Simulation summary

Calculations on CuInS2(110) deposited on CuGaSe2(110) with r2SCAN+rVV10 with HSE06 band edges (remark: this method missed its lab check) yield a conduction band offset Ec(film) − Ec(substrate) of -0.43 eV.
Calculations on Sn_Ga at the Au(001)/GaAs(001) interface (1.56×10¹⁴ per cm²) with hybrid DFT (HSE06) (remark: a coarse k-mesh; a lone dopant may differ; an idealized interface; the same calculation in r2SCAN failed its lab check on Si and Ge) yield a ΔSBH for electrons (doped − undoped) of -0.16 eV.
Calculations on a-SiO2 with an IrMo overlayer with r2SCAN with HSE06 band edges (remark: a learned potential made the glass; doubtful) yield a Schottky barrier height for holes of 4.875 eV.
Calculations on amorphous SiO2/largely crystalline HfO2 with an oxide layer of 75% Ca and 25% Sc with r2SCAN with HSE06's opening (remark: a learned potential made the glass) yield a calculated Eg(slab) of 4.880 eV.
Calculations on Pt2Si on top of Si(001), with Er segregation with DFT (r2SCAN) yield an interfacial energy of 0.20 J/m^2.
With r2SCAN+rVV10 with dielectric-dependent hybrid r2SCAN band edges, we obtain for ZnSnSb2(110) deposited on CdSnAs2(110) (remark: not checked against measurements) a valence band offset Ev(film) − Ev(substrate) of 0.54 eV and a conduction band offset Ec(film) − Ec(substrate) of 0.67 eV.
Calculations on Cu3Au(111) bonded to NiSi(011) with r2SCAN+rVV10 yield an interface separation energy of 2.76 J/m^2, a W_adh (upper limit 2 × metal surface energy) of 2.76 J/m^2, a contact angle of 46 ° and an equilibrium interfacial distance d0 of 1.66 Å.
With r2SCAN+rVV10 with HSE06 band edges, we obtain for Li(100)/TiO2(100) (P42/mnm) (remark: this method failed a lab check: a barrier's change between two metals on one substrate) a Schottky barrier height for electrons of 0.46 eV and a Schottky barrier height for holes of 2.92 eV.
With r2SCAN+rVV10, we obtain for Fm-3m CaF2(110) on R-3 CaSnO3(01-12) a work of separation per unit area of 1.12 J/m^2, a shortest film–substrate distance of 2.05 Å and a dipole-induced potential shift at the interface of -0.84 eV.
Calculations on crystalline TiAlN2 on amorphous HfO2 with 2 O/nm² between them with DFT (r2SCAN) (remark: a learned potential made the glass; this method failed its lab check) yield an effective work function (EWF) of 3.952 eV.
Calculations on a SrHfO3/SrZrxTi1−xO3 (x = 0.5) heterostructure (substrate: SrHfO3(001)) with a dielectric-dependent hybrid + SOC (remark: this method failed a lab check: barrier for electrons) yield a conduction band offset Ec(second layer) − Ec(first layer) of -1.638 eV.
Calculations on Pm-3m HoMg(111) on R-3c AlF3(0001) with r2SCAN+rVV10 (remark: this method failed a lab check: work of separation) yield a work of separation per unit area of 1.75 J/m^2.